Simulation summary

ωB97M-V//r2SCAN+rVV10 run on a-Si3N4 surface bearing 4.3 NH2 groups and 4.3 NH groups per nm², reaction iPrOH → OiPr* + H* (by O-H scission, opening one of the surface's Si-N bonds; iPrOH = isopropanol), lateral cell area: 1.16 nm² (remark: not checked against measurements; its edge-sharing tetrahedra may be unusually reactive; one patch of a glass that a learned potential made; the slab has a lower form) finished: ΔEr for forming the adsorbed products from the non-interacting reactants = -1.14 eV
rev-vdW-DF2//r2SCAN+rVV10 run on otherwise clean Si(001)-2×1, with one P atom just under the site, reaction PH2* → PH* + H* (decomposition of an adsorbed fragment; the group's H moves to a surface Si atom that is two bonds from its site, and its P atom bonds to a surface Si atom that is two bonds from its site) at the two atoms of one dimer (Si-PH2 and Si-H), 2.36 nm² cell (remark: not checked against measurements; a bare dimer is flat rather than buckled in some state) finished: energy of reaction = -0.13 eV, reaction energy for forming the product at the most favourable site found = -0.77 eV
optB88-vdW//r2SCAN+rVV10 run on amorphous RuO2 film on Ru(0001) bearing 3.8 OH/nm² (model of the native oxide on Ru), reaction OH* + aniline → NHPh* + H2O, lateral cell area: 1.57 nm² (remark: not checked against measurements; its electronic state is in doubt; one patch of a glass that a learned potential made) finished: ΔEr for forming the adsorbed products from the non-interacting reactants = -0.83 eV, net reaction energy with reactants and products at infinite separation = 0.00 eV, gaseous product desorption energy = 0.84 eV
ωB97M-V//r2SCAN+rVV10 run on Cl-terminated Si(001)-(2×1) except at the reaction site, reaction SiHCl(g) → SiHCl* (addition to dangling bonds; the Si atom bridges the two sites) at the two atoms of one dimer (bare Ge and bare Ge), 2.36 nm² slab cell (remark: not checked against measurements) finished: energy of the product relative to the separated reactants = -2.68 eV
rev-vdW-DF2 run on breakdown of AlH2(CH2CHCH2) already adsorbed on Al/Rh-terminated RhAl(110) into AlH2* and CH2CHCH2* (remark: this method puts whole depositions too far uphill) finished: reaction energy with each species adsorbed separately = -0.17 eV
r2SCAN+rVV10//rev-vdW-DF2 run on CH3F(ads) → CH3(ads) + F(ads) on Al-terminated RuAl(100) (remark: not checked against measurements) finished: reaction energy with each species adsorbed separately = -2.65 eV
optB88-vdW//rev-vdW-DF2 run on CH2NH* dissociation into CHNH* and H* on the Si-terminated C49-TiSi2(021) surface (a < c < b) (remark: not checked against measurements; the surface itself rearranges) finished: reaction energy with each species adsorbed separately = 0.15 eV
optB88-vdW//r2SCAN+rVV10 run on hydroxylated m-ZrO2(-111) surface (4.5 bridging OH/nm²), reaction Ru(tmm)(CO)3 → RuC7H6O3* (in which its C bonds to the surface's O; Ru(tmm)(CO)3 = tricarbonyl(trimethylenemethane)ruthenium), lateral cell area: 1.33 nm² (remark: not checked against measurements) finished: reaction energy before product desorption, relative to the separated reactants, with the surface annealed = -0.47 eV
optB88-vdW//rev-vdW-DF2 run on reaction Al(CH3CH(CH2)CH3)2(CH3CH(CH3)O)* → Al(CH3CH(CH2)CH3)(CH3CH(CH3)O)* + CH3CH(CH2)CH3* on Al-terminated Al3Ti(110) (remark: this method puts whole depositions too far uphill) finished: reaction energy with each species adsorbed separately = -0.19 eV
r2SCAN+rVV10 run on bare Cu(111), reaction MoO2Cl2 → MoO2Cl* + Cl* at a full inhibitor layer of 3-hexyne (bound by hexyne → C6H9* + ½ H2; 2.7 per nm²), less one molecule per cell,, 1.48 nm² cell (remark: not checked against measurements; the inhibitors move aside, over an unknown barrier) finished: ΔEr for forming the adsorbed products from the non-interacting reactants = -2.18 eV
rev-vdW-DF2 run on surface dissociation step CH(ad) → C(ad) + H(ad) on NiAl(110), Al/Ni termination (remark: not checked against measurements) finished: reaction energy with each species adsorbed separately = 0.27 eV
optB88-vdW//rev-vdW-DF2 run on surface reaction C2H5_ads → C2H4_ads + H_ads on single-crystal Ru(10-11) (remark: not checked against measurements) finished: reaction energy with each species adsorbed separately = -0.41 eV
rev-vdW-DF2 run on reaction MoCp2* → Mo(cyclo[CCHCHCHCH])(Cp)* + H* on Mo(321) (remark: this method puts whole depositions too far uphill) finished: reaction energy with each species adsorbed separately = -0.58 eV
r2SCAN+rVV10//rev-vdW-DF2 run on breakdown of Hf(NH)Br2 already adsorbed on Hf/N-terminated HfN(100) into HfBr2* and NH* (remark: this method puts whole depositions too far uphill; the program warned about an electronic state) finished: reaction energy with each species adsorbed separately = 1.43 eV
optB88-vdW//rev-vdW-DF2 run on step TaHF4* + H* → TaF4* + H2* on Al3Ta(110) with Al termination (remark: this method puts whole depositions too far uphill) finished: reaction energy with each species adsorbed separately = 0.15 eV
rev-vdW-DF2//r2SCAN+rVV10 run on H-passivated AlN(0001) (2×2) surface with N adatoms, reaction SiH4(g) + H* → SiH3* + H2(g) (exchange with a surface group; the molecule's H atom bonds to the surface group's H atom, and the rest of the molecule stays on the surface) at a surface N adatom, 1.00 nm² slab cell (remark: not checked against measurements; other bonds change too; the product isn't quite the equation's) finished: net reaction energy including product desorption, from separated reactants to separated products = 2.23 eV, ΔE_des of the gaseous product = 0.09 eV
optB88-vdW//r2SCAN+rVV10 run on bare TiN(100), reaction Mo(NtBu)2(NMe2)2 → Mo(NtBu)2(NMe2)* + NMe2* (Mo(NtBu)2(NMe2)2 = bis(tert-butylimido)bis(dimethylamido)molybdenum) at a full inhibitor layer of acetic acid (bound by AcOH → C2H3O2* + ½ H2; 5.6 per nm²), 1.78 nm² cell (remark: not checked against measurements; a surface atom is drawn up, over an unknown barrier; the inhibitors move aside, over an unknown barrier) finished: ΔEr for forming the adsorbed products from the non-interacting reactants = 2.54 eV
r2SCAN+rVV10 run on amorphous HfO2 with 6.7 OH per nm², reaction [C4H10N]* + HfCl4 → Cl* + [C4H10N]HfCl3 at a full inhibitor layer of butylamine (bound by BuNH2 + OH* → C4H10N* + H2O; 4.2 per nm²), less one molecule per cell,, 1.19 nm² cell (remark: not checked against measurements; one patch of a glass that a learned potential made) finished: net reaction energy with reactants and products at infinite separation = -0.23 eV
r2SCAN+rVV10 run on amorphous SiO2 with one OH group to six Si (modelled as Si36O75H6), reaction Si-OH + H2 → Si-H + H2O of one molecule with one Si-OH bond, at one 1.6 Å bond picked for a low product, with the attacked Si bonded to 4 O, and the leaving O to 1 H and 1 Si at an angle of 118° to the bond (remark: this method missed its lab check on reaction energies; the glass is a bond-switching model) finished: reaction energy (relative to the gas-phase molecule and pristine glass, by-product in the gas phase, negative if exothermic) = 1.03 eV
RPBE//rev-vdW-DF2 run on reaction HCl* + O* → OH* + Cl* on Al-terminated θ-CuAl2(001) (remark: not checked against measurements) finished: reaction energy with each species adsorbed separately = -0.69 eV
r2SCAN+rVV10//rev-vdW-DF2 run on decomposition of adsorbed cyclo[CH(SiCl3)CHCHCHCH] to adsorbed cyclo[CH(SiCl2)CHCHCHCH] and adsorbed Cl on Si-terminated tetragonal MoSi2(112) (remark: not checked against measurements; the surface itself rearranges) finished: reaction energy with each species adsorbed separately = -1.06 eV
HSE06-D3(BJ)//r2SCAN+rVV10 with a ωB97M-V cluster correction run on H-terminated Ge(001)-(2×1) under −3.0% biaxial strain, reaction H* + H* → H2(g) (recombinative desorption) at neighbouring atoms of two dimers in one row (Ge-H and Ge-H), 2.41 nm² slab cell (remark: not checked against measurements) finished: ΔE_rxn (separated products) = 1.79 eV
optB88-vdW//r2SCAN+rVV10 run on bare W(110) surface, reaction C4H7O* + H2 → butanal + H* at a full inhibitor layer of butanal (bound by butanal → C4H7O* + ½ H2; 4.0 per nm²), lateral cell area: 1.48 nm² (remark: r2SCAN+rVV10 missed its lab check on layers' densities and losses) finished: ΔEr for forming the adsorbed products from the non-interacting reactants = -0.76 eV, net reaction energy with reactants and products at infinite separation = 1.43 eV, ΔEr for non-interacting reactants going to non-interacting products, with the surface annealed = 1.20 eV, gaseous product desorption energy = 2.19 eV
optB88-vdW//rev-vdW-DF2 run on surface reaction BHCl_ads → BCl_ads + H_ads on single-crystal Ir(111) (remark: not checked against measurements) finished: reaction energy with each species adsorbed separately = -0.96 eV
rev-vdW-DF2 run on reaction cyclo[C(CH3)(SiH2)CHCHCHCH]* → (MeCp)* + SiH2* on Sc/Si-terminated ScSi(010) (axes c < a < b) (remark: not checked against measurements; the program warned about an electronic state) finished: reaction energy with each species adsorbed separately = -1.25 eV
RPBE//rev-vdW-DF2 run on the reaction CCCC* → CCC* + C* on Si-terminated NiSi2(111) (remark: not checked against measurements; the surface itself rearranges) finished: reaction energy with each species adsorbed separately = 0.98 eV
HSE06-D3(BJ)//r2SCAN+rVV10 run on α-cristobalite SiO2(101) with 4.9 single silanols per nm², reaction O-Zr(NMe2)3* → O-ZrH(NMe2)2* + MeN=CH2 (β-hydride elimination; following O-H* + Zr(NMe2)4 → O-Zr(NMe2)3* + HNMe2; the grafted Zr is bonded to one O and one OH of the surface), 1.63 nm² cell (remark: not checked against measurements) finished: ΔE_rxn (separated products) = 2.41 eV, ΔEr at the best site identified, products at infinite separation = 2.37 eV, surface reaction energy excluding product desorption = 1.45 eV, ΔE_des of the gaseous product = 0.96 eV
HSE06-D3(BJ)//r2SCAN+rVV10 run on c(4×4)β reconstruction of clean GaAs(001), reaction Si2H6(g) → SiH3* + SiH3* (dissociative adsorption) at the two atoms of one dimer (bare As and bare As), central dimer of the block, 1.28 nm² surface cell (remark: not checked against measurements; other bonds change too) finished: energy of the product relative to the separated reactants = 0.28 eV
rev-vdW-DF2 run on the reaction AlH3Cl* + CoCl* → AlH2Cl* + CoHCl* on Al/Co-terminated CoAl(110) (remark: this method puts whole depositions too far uphill; the program warned about an electronic state) finished: reaction energy with each species adsorbed separately = -0.52 eV
r2SCAN+rVV10//rev-vdW-DF2 run on SiCl3CH3* ⟶ CH3* + SiCl3* dissociation on the mixed Ru/Si-terminated (110) facet of RuSi (CsCl type) (remark: not checked against measurements) finished: reaction energy with each species adsorbed separately = -0.30 eV
optB88-vdW//rev-vdW-DF2 run on Si–F bond cleavage in SiF* to form Si* and F* on Si-terminated PtSi(011) (axis convention b < a < c) (remark: not checked against measurements) finished: reaction energy with each species adsorbed separately = -0.24 eV
rev-vdW-DF2//r2SCAN+rVV10 run on Cu2O(100) with 5.6 bridging OH per nm² (a model of copper's native oxide), reaction O-H* + Ti(NMe2)4 → O-Ti(NMe2)3* + HNMe2 (Ti(NMe2)4 = tetrakis(dimethylamido)titanium), 1.43 nm² cell (remark: not checked against measurements) finished: ΔEr for forming the adsorbed products from the non-interacting reactants = -1.35 eV, net reaction energy with reactants and products at infinite separation = -1.39 eV, gaseous product desorption energy = -0.04 eV